formula, space group, system, method, remark, result
CdxMg1−xSe (x = 0.364), No. 186, substitutionally disordered alloy, r²SCAN+rVV10, -, volume 26.9 Å³ per atom
antifluorite dicalcium germanide, -, hydrogen at an interstitial site, r²SCAN with HSE06 band edges, further charges may be stable, (+1/-1) thermodynamic transition level above the valence band edge 0.88 eV; (+1/-1) thermodynamic transition level below the conduction band edge 0.15 eV
polar orthorhombic hafnium oxide, -, "bromine interstitial migration, q=-1", RPA+ on HSE06's orbitals, "In r2SCAN a form with the displaced host atom further from the guest, or the host further rearranged, lies up to 0.3 eV below the lowest compact form; this method missed its lab check", E_mig for diffusion along [0 0 1] 1.14 eV
(010) F3ISn2 surface, No. 63, "terminated by half a layer of I over 2 Sn, from the bulk band edges", HSE06 hybrid DFT, -, E_vac − E_CBM 3.09 eV
indium gallium zinc oxide (ZnInGaO4), No. 160, lead replacing zinc, DD-RSH-CAM, further charges may be stable, (+2/+1) thermodynamic transition level above the valence band edge 3.08 eV; (+2/+1) thermodynamic transition level below the conduction band edge 1.39 eV; (+1/0) thermodynamic transition level above the valence band edge 3.31 eV; donor ionization energy (+1/0) 1.16 eV
(011) InRu2Y6 surface, No. 71, terminated by Y over Y2Ru, r2SCAN meta-GGA, -, E_vac − EF 3.05 eV
Al3As5Ba3, No. 167, native aluminum interstitial, DD-RSH-CAM, -, (+3/+2) thermodynamic transition level above the valence band edge 0.62 eV; (+3/+2) thermodynamic transition level below the conduction band edge 1.47 eV; (+2/+1) thermodynamic transition level above the valence band edge 0.65 eV; (+2/+1) thermodynamic transition level below the conduction band edge 1.45 eV; (+1/0) thermodynamic transition level above the valence band edge 1.50 eV; donor ionization energy (+1/0) 0.59 eV
(111) Na5O5V surface, No. 57, "terminated by half a layer of Na4O2 over 2 Na, from the bulk band edges", r2SCAN meta-GGA, -, E_vac − E_CBM 1.07 eV
(001) PPt5Zn surface, No. 123, terminated by half a layer of P over 2 Pt, r2SCAN meta-GGA, -, E_vac − EF 5.43 eV
ClH2O6RbSe2Zn, No. 13, vacancy on the hydrogen sublattice, r²SCAN with HSE06 band edges, further charges may be stable, "E_ZPL (electron capture, initial charge 0) 3.50 eV; Franck–Condon shift for electron capture at charge 0 1.15 eV; average phonon energy for electron capture in charge state 0 77 meV; classical ΔEb for nonradiative electron capture at charge 0 1.20 eV; peak emission energy Eem for electron capture at charge 0 (if radiative) 2.35 eV; 300 K emission peak width (FWHM) for capture of a CBM electron by the 0 charge state 0.74 eV"
(100) Bi3Pr4 surface, No. 220, "terminated by half a layer of Pr over Bi and, on the other side, terminated by half a layer of Pr over 2 Bi", r²SCAN+rVV10, -, mean surface energy γ 0.93 J m-2; isotropic part of the mean tensile surface stress 0.1 N/m
ordered Mg0.75Zn0.25Te, No. 215, vanadium replacing magnesium, HSE06 hybrid DFT, -, (+1/0) thermodynamic transition level above the valence band edge 0.96 eV; donor ionization energy (+1/0) 1.87 eV; acceptor ionization energy (0/-1) 2.81 eV; (0/-1) thermodynamic transition level below the conduction band edge 0.01 eV